Computed values

r2SCAN+D4 gives the point defect Zn_Se⁰ (site 2 of 3) in ordered ZnS₀.₅Se₀.₅ [P1] (calculated in a cell of 36 atoms) a largest on-site spin moment of 0.246 μB. r²SCAN predicts that the point defect S_Te⁰ (site 1 of 2) in ordered CdS₀.₂₅Te₀.₇₅ [P-4m2] (32 atoms per supercell, pure elements as reference) has an energy of formation of -0.37 eV. SG4 gives a 2D form of ruthenium diselenide (RuSe₂) [C2/m] (number of layers: 2) an IP of 4.67 eV. vdW-DF2 gives Te substituting for Se (site 2 of 2) in SeS [P212121] (1 in 16) (remark: doubtful: it includes the strain energy of another functional's geometry) a substitutional energy of 0.01 eV.